DFT results

Crystal; Space group; Theory; Formation enthalpy [eV per atom]
Pb4MgS3Se2; I4mm; r²SCAN; -0.81